Calculations on ZrSe2 (space group R-3m, #166) with r²SCAN+rVV10 yield a bulk modulus of 33 GPa.
With DFT (r2SCAN), we obtain for Ag2Nb2(P2O7)3 (space group P63/m, #176) a bulk modulus of 30 GPa.
With DFT (r2SCAN), we obtain for Ag3NiSb3S8 (space group R-3m, #166) a bulk modulus of 72 GPa.
Calculations on Sc3Ni2Zn (space group P4/mmm, #123) with DFT (r2SCAN) yield a bulk modulus of 102 GPa.
With DFT (r2SCAN), we obtain for Y3Ag2Ga (space group P-3m1, #164) a bulk modulus of 72 GPa.
With DFT (r2SCAN), we obtain for Zr6P2N (space group C2/m) a bulk modulus of 147 GPa.
Calculations on Ca3In2Al (space group Cmmm, #65) with DFT (r2SCAN) yield a bulk modulus of 39 GPa.
Calculations on B2 YIn (space group Pm-3m) with DFT (r2SCAN) yield a bulk modulus of 61 GPa.
Calculations on La3YMg (space group C2/m, #12) with DFT (r2SCAN) yield a bulk modulus of 29 GPa.
Calculations on chalcocyanite (CuSO4) with DFT (r2SCAN) yield a bulk modulus of 70 GPa.
Calculations on CaMg2Cu2Ge2 (space group R-3m, #166) with DFT (r2SCAN) yield a bulk modulus of 66 GPa.
With r²SCAN+rVV10, we obtain for Pt2TiS6 (space group C2/m, #12) a bulk modulus of 41 GPa.
Calculations on Ba2Mg2As2O (space group P63/mmc) with r²SCAN+rVV10 yield a bulk modulus of 54 GPa.
Calculations on Ba3Au2As4 (space group C2/m, #12) with r²SCAN+rVV10 yield a bulk modulus of 52 GPa.
Calculations on NbNi2Al3 (space group P4/mmm) with DFT (r2SCAN) yield a bulk modulus of 169 GPa.
Calculations on MgZr3N4 (space group I4/mmm, #139) with DFT (r2SCAN) yield a bulk modulus of 240 GPa.